r2SCAN+DMFT at 600 K, paramagnetic gives Ba3Fe2O8 (C2/m) (double counting: following, bands: r2scan, kelvin: 600) a paramagnet's gap by DMFT of 0.0 eV and an instantaneous local moment by DMFT of 1.68 μB.
HSE06 gives cubic Tm₃ScS₆ (Ia-3, no. 206) (remark: 4f levels left out) a computed least direct gap of 3.10 eV.
Experiment gives Fe2O(PO4) (Pnma) a density of 4.039 g/cm³ (α, single crystal). r2SCAN+U predicts that Fe2O(PO4) (Pnma) has a density of 4.13 g/cm³ and an energy above competing phases of 1 meV/atom.
r2SCAN+rVV10, at 300 K with vibrations gives Ba2Ta4Se3S5 (Pm) a volume at 300 K with vibrations by r2SCAN of 22.88 Å³ per atom.